Computed values

r2SCAN+rVV10 run on bare W(110) slab, reaction Hf(MeCp)2Me2 → Hf(MeCp)Me2* + MeCp* (Hf(MeCp)2Me2 = dimethylbis(methylcyclopentadienyl)hafnium) at a full inhibitor layer of bis(dimethylamino)dimethylsilane (bound by SiMe2(NMe2)2 → SiC4H12N* + C2H6N*; 1.3 per nm²), 1.48 nm² cell (remark: not checked against measurements; from a constrained structure, not a true saddle; the inhibitors move aside, over an unknown barrier) finished: transition-state energy (relative to the separated reactants) = 4.02 eV, activation barrier (from the adsorbed state) = 4.72 eV
rev-vdW-DF2//r2SCAN+rVV10 run on TiN(111), with a full layer of F in the places of the next N, reaction MoOCl4 → MoCl4* + O* (in which further bonds part too), 0.93 nm² cell (remark: r2SCAN+rVV10 missed its lab check on barriers; a structure isn't fully relaxed; its electronic state is in doubt; other bonds change too; the path was followed in a higher electronic state; the saddle may be that of another motion) finished: transition-state energy (relative to the separated reactants) = -0.12 eV, largest barrier from a minimum on the path itself = 1.19 eV
r2SCAN+rVV10 run on bare Cu(111) slab, reaction Co(CO)3(NO) → Co(CO)3* + NO* at a full inhibitor layer of butanethiol (bound by BuSH → C4H9S* + ½ H2; 6.1 per nm²), 1.48 nm² cell (remark: not checked against measurements; from a constrained structure, not a true saddle; the inhibitors move aside, over an unknown barrier) finished: transition-state energy (relative to the separated reactants) = 2.77 eV, activation barrier (from the adsorbed state) = 3.09 eV, shift of the transition-state energy by the inhibitor (inhibited less uninhibited surface, each at its best site) = 3.53 eV
r2SCAN+rVV10 run on bare Ru(0001) slab, reaction [C4H9S]* + Ru(acac)3 → acac* + [C4H9S]Ru(acac)2 (Ru(acac)3 = tris(acetylacetonato)ruthenium) at a full inhibitor layer of butanethiol (bound by BuSH → C4H9S* + ½ H2; 5.7 per nm²), less one molecule per cell,, 1.57 nm² cell (remark: not checked against measurements; a structure isn't fully relaxed; a surface atom is drawn up, over an unknown barrier; from a constrained structure, not a true saddle) finished: transition-state energy (relative to the separated reactants) = 5.62 eV, activation barrier (from the adsorbed state) = 6.53 eV
r2SCAN+rVV10 run on a-HfO2 with a surface OH coverage of 6.7 per nm², reaction O-H* + Hf(NMe2)4 → O-Hf(NMe2)3* + HNMe2 (Hf(NMe2)4 = tetrakis(dimethylamido)hafnium) at a full inhibitor layer of CF3C2H4SH (bound by CF3C2H4SH + OH* → C3H4SF3* + H2O; 3.3 per nm²), 1.19 nm² cell (remark: not checked against measurements; an unconfirmed saddle; one patch of a glass that a learned potential made) finished: transition-state energy (relative to the separated reactants) = -0.39 eV, activation barrier (from the adsorbed state) = 0.41 eV, shift of the transition-state energy by the inhibitor (inhibited less uninhibited surface, each at its best site) = 1.66 eV
r2SCAN+rVV10 run on methylated amorphous SiO2 (a model of SiOCH), with 2.8 Si-CH3 and 1.4 OH per nm², carrying the product of O-H* + Mo(NMe2)4 → O-Mo(NMe2)3* + HNMe2, reaction Mo(NMe2)3* + H2 → MoH(NMe2)2* + HNMe2, 1.45 nm² cell (remark: not checked against measurements; one patch of a glass that a learned potential made; the reference surface isn't in its lowest form; the reference surface relaxed to a lower form; the slab may have a lower form) finished: transition-state energy (relative to the separated reactants) = 0.90 eV